Calculated properties

clean (10-10) surface of β-Si3N4, C atom (in C2H5; bonded to 3 H and C) of reacted ZnEt2 (split into C2H5Zn (on N) and C2H5 (on Si)), adsorbate coverage of 0.76 per nm² by PBEsol ΔSCF on r²SCAN+rVV10 geometries (remark: not checked against measurements; other products may be lower) -> core-level C 1s binding-energy shift relative to C bonded to 3 H and C in gaseous ZnEt2 0.02 eV
clean, dimerized Si0.5Ge0.5(100) with p(2x2) dimer buckling, Cl atom (in ClH2Si; bonded to Si) of reacted SiH2Cl2 (split into ClH2Si (on Ge) and Cl (on Si)), adsorbate coverage of 0.82 per nm² by r²SCAN on r²SCAN+rVV10 geometries (remark: one random arrangement of the alloy; other products may be lower) -> initial-state Bader charge of Cl (no core hole) -0.77 e, Bader charge on core-ionised Cl, counting the hole's positive charge -0.02 e, Bader electrons gained by the adsorbate upon core-hole creation (overestimates the charge transfer) 0.36